{"formula": "VCuCd2", "sg": "P4/mmm", "xc": "r²SCAN", "remark": "not the ground state", "net magnetization [μB per atom]": 0.72}
{"formula": "Cs2PbCrCl6", "sg": "Fm-3m", "case": "FM spin arrangement", "xc": "r²SCAN", "net magnetization [μB per atom]": 0.40}
{"formula": "Co3Pt5", "sg": "Pmm2", "xc": "PBEsol", "net magnetization [μB per atom]": 0.90}
{"formula": "Co2NiAg3", "sg": "P3m1", "case": "+2% biaxial strain parallel to (0001), zero out-of-plane strain", "xc": "PBEsol", "net magnetization [μB per atom]": 0.69}
{"formula": "NbV2CrN4", "sg": "Cmmm", "xc": "HSE06", "remark": "doubtful", "net magnetization [μB per atom]": 0.11}
{"formula": "Co2AlSi", "sg": "Fm-3m", "case": "AFM, alternating (001) planes", "xc": "OFR2", "net magnetization [μB per atom]": 0.00}
{"formula": "Ni3Au4", "sg": "I4/mmm", "case": "ε = +2.4% along [100], all other strain components zero", "xc": "r²SCAN", "net magnetization [μB per atom]": 0.21}
{"formula": "Fe3Pt", "sg": "P2/m", "experimental value": "Fe3Pt (Cu3Au (L1_2) type, ordered, Pm-3m): saturation moment per atom 2.2 μB (extrapolated to 0 K, magnetization)", "xc": "HSE06", "net magnetization [μB per atom]": 2.38}